Computed values

Ti5AlMo3Ni3 in Cmm2 by MACE-MPA-0 (machine-learned potential) => E_f -0.30 eV atom⁻¹
Mg2Bi2O7 in C2/m by HSE (remark: doubtful) => hole eff. mass (directional harmonic avg.) 1.344 m_e
InGaPSb in Pmm2, +3% uniaxial strain along [100] by HSE (remark: without LO-TO splitting) => maximum zone-center phonon frequency (no LO-TO splitting) 315 1/cm
MoV2S6 in R-3 by r2SCAN+rVV10 => density of states within about 0.2 eV of the Fermi energy 0.566 states/eV per atom
Sr2AsCl in R-3m, +2% biaxial strain in the (0001) plane by PBEsol+D3 => calculated minimum vertical band gap 1.547 eV
NiIr7 in Fm-3m by r²SCAN => softest optical mode frequency at q = 0 (negative if unstable) 99.84 1/cm
W₅Nb₂ in No. 166, +0.5% biaxial strain parallel to (0001) by DFT-LDA => calculated band gap 0.00 eV
Al₂GaSc₂N₅ in No. 160 by HSE => Debye temperature from elastic constants 892.0 K
TiPtSi in F-43m, -0.5% biaxial strain in the (001) plane by GW (G0W0@r2SCAN) => calculated minimum vertical band gap 2.351 eV
In₂AlYN₄ in No. 111 by r²SCAN => static k value 11.3
HfTlS₂Cl in No. 11 by GGA-PBEsol (remark: doubtful) => conduction-band effective mass 0.76 m_e
CsKRb2Te2 in P-3m1 by DD-RSH-CAM => calculated band gap 2.99 eV
HfTi₃CN₃ in No. 107 by MACE-MPA-0 (machine-learned potential) => Hill-averaged shear modulus G_H 186.2 GPa, E_VRH 456.7 GPa, elastic stiffness constant C11 567.5 GPa, elastic stiffness constant C12 139.1 GPa, elastic stiffness constant C13 138.4 GPa, elastic stiffness constant C33 538.1 GPa
MoP₂ in No. 12, P = 12 GPa by r²SCAN (remark: without LO-TO splitting) => maximum zone-center phonon frequency (no LO-TO splitting) 520 1/cm
ZnMg₄SSeTe₃ in No. 8 by MACE-MPA-0 (machine-learned potential) => E_f -0.93 eV atom⁻¹
Rb2BaCd2O4 in C2/m, on the lattice of Cs2BaCd2O4 by GGA-PBEsol => softest optical mode frequency at q = 0 (negative if unstable) 48.69 1/cm